BaLaBiCl8 (space group C2), +2% uniaxial strain along [010], other dimensions held; vdW-DF-C09; theoretical bandgap energy: 2.91 eV
ordered GeS0.5Se0.5 (space group Pmn21), under biaxial strain of -0.5% in the (010) plane; rev-vdW-DF2; unit-cell parameter a: 3.766 Å; lattice parameter b: 10.84 Å; c-axis lattice parameter: 4.333 Å; calculated density: 4.814 g/cm^3; mean NN distance: 2.512 Å; minimum first-shell distance around S: 2.445 Å